- rhombohedral GeTe: DFT (LDA) lowest optical phonon at the zone centre (negative if imaginary) 84.47 cm⁻¹
- ScGaO₃ (R3c), on the lattice of InGaO3: DFT-PBEsol bulk modulus 152 GPa
- HfZrCoP (P2₁/m), -0.75% uniaxial strain along [100]: DFT-PBE volume 16.4 Å³/atom
- TiCu (R3̄m): DFT (r2SCAN) density of states within about 0.2 eV of the Fermi level 1.082 states/eV per atom
- MgZnSnSe₄ (Aem2): DFT-PBEsol volume 26.4 Å³/atom
- wüstite (FeO), -2% biaxial strain in the (001) plane: PET-OMat-S (machine-learned potential) energy relative to the unstrained cell 2.564 meV/atom, mean in-plane stress, positive in tension -3.264 GPa
- NaMg4LaSb4 (P2/m), on the lattice of NaMg4LaBi4: DFT-PBEsol mean distance to the nearest neighbour 2.966 Å, mean distance from the Sb site to its 7 nearest neighbours 3.095 Å
- GeSi₃O₈ (P312): rigid-ion Morse (force field) energy relative to the P3 order -0.872 meV/atom
- SrHfTe₆, 2D sheet, +4% biaxial strain in its plane: DFT-PBEsol (remark: doubtful) longest distance from Te to its first shell of neighbours 3.746 Å
- K₄Ga₄SSe₇ (P3m1), at 2 GPa: DFT-PBEsol density of states within about 0.4 eV of the Fermi level 0.823 states/eV per atom
- ZrNb₂ (Fd3̄m), on the lattice of ZrV2: DFT (r2SCAN) mean distance to the nearest neighbour 2.743 Å, mean distance from the Nb site to its 6 nearest neighbours 2.594 Å
- alpha-NaS, +2.4% biaxial strain in the (0001) plane, other dimensions held: PBE+D3(BJ) hole mass (harmonic mean over directions) 1.107 m_e